Calculated properties

- tetragonal PtPd2Al (space group I4/mcm): PBEsol formation energy per atom -0.68 eV per atom
- tetragonal Sr2MgRh4Ge3 (space group P-4m2), neutral point defect V(Ge) (5-fold site), simulation box of 30 atoms: HSE06 DOS near E_F (about ±0.4 eV) 0.318 states/eV per atom